DFT results

According to DFT (r2SCAN), Au₂Pd₅Y [I4/mmm] has a bulk modulus of 150 GPa. According to r2SCAN+rVV10, the (110) surface of Cu16Hg7RuSi8Te24S8 [Cm] has a surface energy of 0.47 J/m². At the DFT (r2SCAN) level, a GaNbOs₂(311) slab [Fm-3m] shows a surface energy of 3.02 J/m². According to r2SCAN+rVV10, a neutral Se vacancy defect (Vac_Se) in SnZnCu₂Te₂Se₂ [C2] has a change of the net moment by a vacancy of 0.00 μB. At the r2SCAN+rVV10 level, sulvanite-type VCu₃Te₄ (remark: no self-trapped carrier was found) shows a hole self-trapping energy of 0.00 eV. According to DFT (r2SCAN), an OsRuZr₂(110) slab [Fm-3m] has a work function of 4.24 eV. At the DFT (r2SCAN) level, a Ni₂LiP₂(001) slab [I4/mmm] (spin-unpolarized) shows a surface energy of 1.02 J/m². At the r2SCAN+rVV10 level, TiAs [P63/mmc] shows a volume of 17.1 Å³ per atom.